[r2SCAN+rVV10] BaGa [Cmcm] (remark: the magnetic order is undecided): net magnetic moment μ = 0.2 μ_B/atom
[r²SCAN] trigonal W₃Ni₂CdBa₆O₁₈ [P3̄m1, No. 164]: net magnetic moment μ = 0.0 μ_B/atom
[r²SCAN] orthorhombic IrSbS [Pca2₁, No. 29]: net magnetic moment μ = 0.0 μ_B/atom
[r²SCAN] tetragonal ordered TaCoGe₀.₅Si₀.₅ [P4̄m2, No. 115]: net magnetic moment μ = 0.0 μ_B/atom
[r²SCAN] Y4Sc3S8 [I4/mmm]: net magnetic moment μ = 0.0 μ_B/atom
[HSE] monoclinic Zn₂MgO₃ [Cc, No. 9]: net magnetic moment μ = 0.0 μ_B/atom
[r²SCAN] monoclinic Ga₂Ti₆Ge₄C₃ [C2/c, No. 15]: net magnetic moment μ = 0.0 μ_B/atom
[r2SCAN+rVV10] hexagonal Bi₄Ti₃CsSe [P6/mmm, No. 191] (remark: the magnetic order is undecided): net magnetic moment μ = 0.0 μ_B/atom
[r²SCAN] rhombohedral Ti₅CN₃ [R3m, No. 160] (remark: the magnetic order is undecided): net magnetic moment μ = 0.0 μ_B/atom
[revTPSS] ScTiN [P4/nmm]: net magnetic moment μ = 0.0 μ_B/atom
[r2SCAN+rVV10] trigonal ordered Mg₀.₅Cd₁.₅Sb₄SiBr₈ [P3̄m1, No. 164]: net magnetic moment μ = 0.0 μ_B/atom
[r²SCAN] monoclinic MnLi₁₅O₇N [Pm, No. 6]: net magnetic moment μ = 0.0 μ_B/atom
[r²SCAN] La2WO6 [Fddd]: net magnetic moment μ = 0.0 μ_B/atom
[r²SCAN] trigonal Pr₂Te₃O₁₂ [P3̄m1, No. 164] (remark: 4f moments left out): net magnetic moment μ = 0.0 μ_B/atom
[r2SCAN+rVV10] tetragonal ZnAgTlSiS₄ [I4̄, No. 82]: net magnetic moment μ = 0.0 μ_B/atom
[r²SCAN] tetragonal Ni₁₆Mo₂Ta₄Ge₇ [I4/mmm, No. 139]: net magnetic moment μ = 0.0 μ_B/atom